According to r2SCAN+rVV10, a surface Mo atom (bonded to 2 O and 10 Mo, and to Cl of the adsorbate; 1.1 Å below the adsorbate-free surface's top heavy atom) beside reacted SiHCl3 (split into Cl2HSi (on O) and Cl (on Mo)) on Mo(110) surface with a 1/2 ML (2×1) oxygen overlayer in threefold sites (surface coverage 0.89 nm⁻²) (remark: other products may be lower) has a shortest bond length Mo-O of 2.04 Å, a longest bond length Mo-O of 2.24 Å, a shortest bond length Mo-Mo of 2.68 Å, a longest bond length Mo-Mo of 3.17 Å and a bond length Mo-Cl (to the adsorbate) of 2.55 Å.